Formula, Symmetry, Functional, Result
MgRuO₄, P2/c, r2SCAN, per-axis rms displacement of Mg atoms from equilibrium at 0 K 0.051 Å; per-axis rms displacement of Ru atoms from equilibrium at 0 K 0.031 Å; per-axis rms displacement of O atoms from equilibrium at 0 K 0.055 Å
Rb₅Au₃O₂, Pbam, r2SCAN+rVV10, per-axis rms displacement of Rb atoms from equilibrium at 0 K 0.056 Å; per-axis rms displacement of Au atoms from equilibrium at 0 K 0.046 Å; per-axis rms displacement of O atoms from equilibrium at 0 K 0.065 Å
K₃AsSe₃, P2₁3, r2SCAN+rVV10, per-axis rms displacement of K atoms from equilibrium at 0 K 0.068 Å; per-axis rms displacement of As atoms from equilibrium at 0 K 0.050 Å; per-axis rms displacement of Se atoms from equilibrium at 0 K 0.053 Å
Na₃RhH₆, Pnma, r2SCAN, per-axis rms displacement of Na atoms from equilibrium at 0 K 0.074 Å; per-axis rms displacement of Rh atoms from equilibrium at 0 K 0.041 Å; per-axis rms displacement of H atoms from equilibrium at 0 K 0.152 Å
LiOsF₆, R-3, r2SCAN, per-axis rms displacement of Li atoms from equilibrium at 0 K 0.091 Å; per-axis rms displacement of Os atoms from equilibrium at 0 K 0.034 Å; per-axis rms displacement of F atoms from equilibrium at 0 K 0.067 Å
Sr₅B₄TeO₁₄, P4/mnc, r2SCAN, per-axis rms displacement of Sr atoms from equilibrium at 0 K 0.046 Å; per-axis rms displacement of B atoms from equilibrium at 0 K 0.053 Å; per-axis rms displacement of Te atoms from equilibrium at 0 K 0.032 Å; per-axis rms displacement of O atoms from equilibrium at 0 K 0.062 Å
SrZnCr₂O₈, R-3, r2SCAN, per-axis rms displacement of Sr atoms from equilibrium at 0 K 0.051 Å; per-axis rms displacement of Zn atoms from equilibrium at 0 K 0.045 Å; per-axis rms displacement of Cr atoms from equilibrium at 0 K 0.040 Å; per-axis rms displacement of O atoms from equilibrium at 0 K 0.064 Å
MgZn2WN4, I-42m, r2SCAN, per-axis rms displacement of Mg atoms from equilibrium at 0 K 0.051 Å; per-axis rms displacement of Zn atoms from equilibrium at 0 K 0.042 Å; per-axis rms displacement of W atoms from equilibrium at 0 K 0.026 Å; per-axis rms displacement of N atoms from equilibrium at 0 K 0.052 Å
Ag₆RhF₁₂, R-3, r2SCAN, per-axis rms displacement of Ag atoms from equilibrium at 0 K 0.045 Å; per-axis rms displacement of Rh atoms from equilibrium at 0 K 0.037 Å; per-axis rms displacement of F atoms from equilibrium at 0 K 0.074 Å
MgTa₂O₆, Pbcn, r2SCAN, per-axis rms displacement of Mg atoms from equilibrium at 0 K 0.050 Å; per-axis rms displacement of Ta atoms from equilibrium at 0 K 0.027 Å; per-axis rms displacement of O atoms from equilibrium at 0 K 0.053 Å
CuFeO(PO₄), Pnma, r2SCAN+U, per-axis rms displacement of Cu atoms from equilibrium at 0 K 0.041 Å; per-axis rms displacement of Fe atoms from equilibrium at 0 K 0.039 Å; per-axis rms displacement of P atoms from equilibrium at 0 K 0.038 Å; per-axis rms displacement of O atoms from equilibrium at 0 K 0.057 Å
YInSeS, R3m, r2SCAN+rVV10, per-axis rms displacement of Y atoms from equilibrium at 0 K 0.043 Å; per-axis rms displacement of In atoms from equilibrium at 0 K 0.057 Å; per-axis rms displacement of Se atoms from equilibrium at 0 K 0.045 Å; per-axis rms displacement of S atoms from equilibrium at 0 K 0.055 Å
Tm(SeO₃)Cl, Pnma, r2SCAN, per-axis rms displacement of Tm atoms from equilibrium at 0 K 0.032 Å; per-axis rms displacement of Se atoms from equilibrium at 0 K 0.040 Å; per-axis rms displacement of Cl atoms from equilibrium at 0 K 0.064 Å; per-axis rms displacement of O atoms from equilibrium at 0 K 0.064 Å
BaSeS₂, P-42₁m, r2SCAN+rVV10, per-axis rms displacement of Ba atoms from equilibrium at 0 K 0.041 Å; per-axis rms displacement of Se atoms from equilibrium at 0 K 0.045 Å; per-axis rms displacement of S atoms from equilibrium at 0 K 0.056 Å
KV₅S₈, Cm, r2SCAN, per-axis rms displacement of K atoms from equilibrium at 0 K 0.068 Å; per-axis rms displacement of V atoms from equilibrium at 0 K 0.044 Å; per-axis rms displacement of S atoms from equilibrium at 0 K 0.048 Å
Ga₃AlO₆, R-3, r2SCAN, per-axis rms displacement of Ga atoms from equilibrium at 0 K 0.035 Å; per-axis rms displacement of Al atoms from equilibrium at 0 K 0.042 Å; per-axis rms displacement of O atoms from equilibrium at 0 K 0.049 Å